* MnCo2Sn (space group Fm-3m): WC N(E) within ~0.4 eV of EF 0.428 states/eV per atom, near-EF spin polarization 53.35 %, largest single-site spin moment (m_max) 3.029 μB [experiment: ordered moment 3.6 μB (L2_1, for Mn)]
* Ca₂GeLaN (space group P4/mmm): LAK N(E) within ~0.4 eV of EF 0.055 states/eV per atom
* AgCuO₂P₂Th₂ (space group P-4m2): TPSS N(E) within ~0.4 eV of EF 0.043 states/eV per atom
* ordered Zr₂Si₀.₅Ge₀.₅ (space group P4/nbm), superlattice with a 1 + 1 repeat: WC N(E) within ~0.4 eV of EF 0.586 states/eV per atom
* CuRhZr₄ (space group Cmmm): AM05 N(E) within ~0.4 eV of EF 0.695 states/eV per atom
* Mo2RuPtSi2 (space group Pmc21), 1 + 1 superlattice: r2SCAN+SOC N(E) within ~0.4 eV of EF 0.702 states/eV per atom
* ordered Os₄Al₀.₅Ga₀.₅ (space group P4/m), superlattice with a 1 + 1 repeat: LDA N(E) within ~0.4 eV of EF 0.965 states/eV per atom
* GaOPZn (space group Pmc2₁): r2SCAN N(E) within ~0.4 eV of EF 0.095 states/eV per atom
* Co₂PdZr₂ (space group Immm): PBEsol N(E) within ~0.4 eV of EF 0.968 states/eV per atom
* ordered Ir₂Si₀.₅Ge₀.₅ (space group Pmc2₁), superlattice with a 1 + 1 repeat: MS1 N(E) within ~0.4 eV of EF 0.502 states/eV per atom
* AsBiInP (space group R3m), superlattice with a 1 + 1 repeat: HSE06 N(E) within ~0.4 eV of EF 0.294 states/eV per atom
* Cu₄Ga₂MnZn (space group P4/mmm): AM05 N(E) within ~0.4 eV of EF 0.367 states/eV per atom, near-EF spin polarization -12.20 %, largest single-site spin moment (m_max) 3.146 μB